First-principles data

NH₂-functionalized (101) face of α-cristobalite SiO₂ (4.9 groups/nm²), band of the C-C stretch of CH3 bonded to C (mixed with the N-C stretch of CH3 bonded to N; the higher in wavenumber of 2 such; 2 modes per cell) at the reacting site after the step N-H* + Hf(NEtMe)4 → N-Hf(NEtMe)3* + HNEtMe, 1.6 nm² cell by r2SCAN+rVV10 (remark: one of several forms of this termination; the product may have lower forms) => mean length of the stretching bonds 1.521 Å, Cartesian force constant between the bond's two atoms (along the bond) 18.4 eV/Å², share of the named motion in the band 35 %